DFT results

We ran PW91 on ordered Hf<sub>0.5</sub>Zr<sub>0.5</sub> (P-6m2) and found that its density of states within about 0.2 eV of the Fermi energy is 0.896 states/eV per atom and its mean Fermi velocity ⟨v<sub>F</sub>⟩ is 3.333 10⁵ m/s.